Calculated properties

| Crystal | Symmetry | System | Functional | Instantaneous on-site magnetic moment along a single axis from dynamical mean-field theory applied to the frontier bands [Bohr magnetons] |
|---|---|---|---|---|
| LiBa3RuNb4O15 | Pmc21 | u: 2.8, bands: r2scan, kelvin: 600 | r²SCAN+DMFT on the frontier bands at 600 K with U = 2.8 eV | 1 |
| Na4SrLa3Ta2V6O24 | R32 | u: 2.9, j: 0.36, bands: r2scan, kelvin: 600 | r²SCAN+DMFT on the frontier bands at 600 K with U = 2.9 eV and J = 0.36 eV | 1.13 |
| Ca2VO4 | Pbca | bands: r2scan, kelvin: 600 | r²SCAN+DMFT on the frontier bands at 600 K | 0.99 |
| Na2NbSe3 | P-31m | bands: r2scan, kelvin: 600 | r²SCAN+DMFT on the frontier bands at 600 K | 1.02 |
| SrCaCrTiO6 | Pc | bands: r2scan, kelvin: 600 | r²SCAN+DMFT on the frontier bands at 600 K | 1.98 |
| CaMoO3 | Pnma | bands: r2scan, kelvin: 600 | r²SCAN+DMFT on the frontier bands at 600 K | 1.6 |
| LiV2O4 spinel | - | bands: r2scan, kelvin: 600 | r²SCAN+DMFT on the frontier bands at 600 K | 1.45 |
| lithium rhodate(IV) | C2/m | u: 2.7, bands: r2scan, kelvin: 600 | r²SCAN+DMFT on the frontier bands at 600 K with U = 2.7 eV | 1 |
| AlVO3 | R-3 | - | r²SCAN+DMFT on the frontier bands at 600 K | 1.99 |
| MgMoO3 | Cc | bands: r2scan, kelvin: 600 | r²SCAN+DMFT on the frontier bands at 600 K | 1.98 |
| layered LiTiO2 | - | bands: r2scan, kelvin: 600 | r²SCAN+DMFT on the frontier bands at 600 K | 1.01 |
| Ca2CrTiO6 | P21/c | bands: r2scan, kelvin: 600 | r²SCAN+DMFT on the frontier bands at 600 K | 1.99 |